Calculated properties

Task: estimate the r2SCAN result for BaGaNdO₄ (#19).
Answer: C11 217 GPa, C12 47.0 GPa, C13 77.4 GPa, C22 157 GPa, C23 85.7 GPa and C33 219 GPa

Q: What does r2SCAN+rVV10 give for ZnGa2Te3Se (P1)?
A: The C45 is -0.3 GPa, the C46 is -0.2 GPa and the C56 is 0.6 GPa.

Task: estimate the r2SCAN result for B₄MoTi₃W₂ (#38).
Answer: C44 224 GPa, C55 215 GPa and C66 224 GPa

Q: What does r2SCAN give for platinum monoboride (PtB) (#2)?
A: The C11 is 247 GPa, the C12 is 200 GPa, the C13 is 171 GPa, the C22 is 327 GPa, the C23 is 254 GPa and the C33 is 434 GPa.

Q: What does r2SCAN give for GeMgSr (#129)?
A: The C11 is 97.9 GPa, the C12 is 11.0 GPa, the C13 is 27.0 GPa, the C33 is 69.2 GPa, the C44 is 33.4 GPa and the C66 is 37.6 GPa.

Task: estimate the r2SCAN result for As₃Ca₂MgNi₄ (#115).
Answer: C11 168 GPa, C12 46.9 GPa, C13 86.1 GPa, C33 147 GPa, C44 45.3 GPa and C66 42.5 GPa

Q: What does r2SCAN give for La₃ScSn₂ (#71)?
A: The C11 is 69.4 GPa, the C12 is 36.9 GPa, the C13 is 25.3 GPa, the C22 is 91.2 GPa, the C23 is 38.6 GPa and the C33 is 104 GPa.

Task: estimate the r2SCAN+U result for CaCo(PO4)2 (C2/m).
Answer: C46 11.8 GPa

Q: What does r2SCAN give for Cu3Au2Si (Cm)?
A: The C46 is 1.2 GPa.

Q: What does r2SCAN give for Ag₅AlLa₆ (#65)?
A: The C11 is 76.6 GPa, the C12 is 32.2 GPa, the C13 is 47.7 GPa, the C22 is 80.4 GPa, the C23 is 46.2 GPa and the C33 is 71.1 GPa.

Task: estimate the r2SCAN result for ordered Mg₀.₅Cd₀.₅O (#59).
Answer: C11 263 GPa, C12 100 GPa, C13 85.6 GPa, C22 241 GPa, C23 123 GPa and C33 271 GPa

Q: What does r2SCAN+rVV10 give for Bi10Te3 (R-3m)?
A: The C11 is 76.4 GPa, the C12 is 22.9 GPa, the C13 is 23.7 GPa, the C33 is 34.2 GPa, the C44 is 22.4 GPa and the C14 is 13.2 GPa.

Q: What does r2SCAN give for Cu₂Ga₂ScZn₂ (#12)?
A: The C46 is 6.6 GPa.

Q: What does r2SCAN give for Ni7Ga3 (C2/m)?
A: The C44 is 118 GPa, the C55 is 57.5 GPa, the C66 is 111 GPa, the C15 is 24.2 GPa, the C25 is 16.1 GPa and the C35 is -37.7 GPa.

Q: What does r2SCAN give for KYHP3O10 (P-1)?
A: The C44 is 24.5 GPa, the C55 is 27.2 GPa, the C66 is 35.2 GPa, the C14 is 6.8 GPa, the C15 is -4.6 GPa and the C16 is -6.1 GPa.

Q: What does r2SCAN give for InMg₂Sn₃ (#65)?
A: The C44 is 0.5 GPa, the C55 is 23.2 GPa and the C66 is -0.4 GPa.

Task: estimate the r2SCAN result for CaIrMgSn (#36).
Answer: C44 35.0 GPa, C55 61.2 GPa and C66 30.8 GPa

Task: estimate the r2SCAN result for AlCaIn (#62).
Answer: C44 36.1 GPa, C55 31.0 GPa and C66 31.4 GPa

Q: What does r2SCAN+rVV10 give for BiMg₃Sb (#156)?
A: The C11 is 77.5 GPa, the C12 is 38.8 GPa, the C13 is 21.7 GPa, the C33 is 84.1 GPa, the C44 is 16.6 GPa and the C14 is -6.3 GPa.

Q: What does r2SCAN give for CoSnTi (#62)?
A: The C11 is 116 GPa, the C12 is 85.8 GPa, the C13 is 88.5 GPa, the C22 is 193 GPa, the C23 is 96.3 GPa and the C33 is 217 GPa.

Q: What does r2SCAN give for Ca4Ni2RuC5 (C2/m)?
A: The C44 is 29.3 GPa, the C55 is 74.0 GPa, the C66 is 9.3 GPa, the C15 is -19.1 GPa, the C25 is -1.7 GPa and the C35 is -16.4 GPa.

Q: What does r2SCAN+U give for BaCoTaO5 (C2/c) (remark: elastically unstable)?
A: The C44 is -9.6 GPa, the C55 is 80.9 GPa, the C66 is 38.2 GPa, the C15 is 58.7 GPa, the C25 is 16.7 GPa and the C35 is -18.2 GPa.

Q: What does r2SCAN give for AgHf₄Ir (#123)?
A: The C11 is 208 GPa, the C12 is 116 GPa, the C13 is 117 GPa, the C33 is 174 GPa, the C44 is 84.0 GPa and the C66 is 66.1 GPa.

Task: estimate the r2SCAN+rVV10 result for Bi3S4 (R-3m) (remark: elastically unstable).
Answer: C11 56.9 GPa, C12 71.5 GPa, C13 26.9 GPa, C33 35.5 GPa, C44 17.7 GPa and C14 8.5 GPa

Task: estimate the r2SCAN result for ScYZn (#129).
Answer: C11 95.0 GPa, C12 32.2 GPa, C13 48.6 GPa, C33 98.2 GPa, C44 27.3 GPa and C66 50.6 GPa

Q: What does r2SCAN+rVV10 give for C₈H₁₂N₂O₄S₂Zn (#4)?
A: The C44 is 14.4 GPa, the C55 is 9.4 GPa, the C66 is 9.2 GPa, the C15 is -1.9 GPa, the C25 is -1.3 GPa and the C35 is 1.8 GPa.

Q: What does r2SCAN give for La₂NiPdSi₄ (#38)?
A: The C44 is 76.9 GPa, the C55 is 80.3 GPa and the C66 is 58.2 GPa.

Task: estimate the r2SCAN result for CsC4O3N2H4I (P-1).
Answer: C11 15.6 GPa, C12 7.0 GPa, C13 5.5 GPa, C22 24.2 GPa, C23 11.3 GPa and C33 30.7 GPa

Task: estimate the r2SCAN+rVV10 result for C6H6CoNO3P (P-1).
Answer: C45 2.5 GPa, C46 2.0 GPa and C56 2.1 GPa

Q: What does r2SCAN give for Cu3OF5 (P-1)?
A: The C44 is 37.3 GPa, the C55 is 56.5 GPa, the C66 is 49.9 GPa, the C14 is -3.3 GPa, the C15 is 10.7 GPa and the C16 is 15.9 GPa.

Q: What does r2SCAN+rVV10 give for C₃H₆N₂O (#88)?
A: The C16 is -0.4 GPa.

Q: What does r2SCAN+U give for LaMnO₆SnSr (#1)?
A: The C11 is 259 GPa, the C12 is 102 GPa, the C13 is 119 GPa, the C22 is 221 GPa, the C23 is 93.9 GPa and the C33 is 274 GPa.